{"compound": "Y2Fe", "space_group": "I4/mmm", "method": "r2SCAN+rVV10", "mean atomic volume [Å³/atom]": 25.1}
{"compound": "Zn3Sr4Sb8", "space_group": "I-42m, No. 121", "method": "r2SCAN+rVV10", "mean atomic volume [Å³/atom]": 28.8}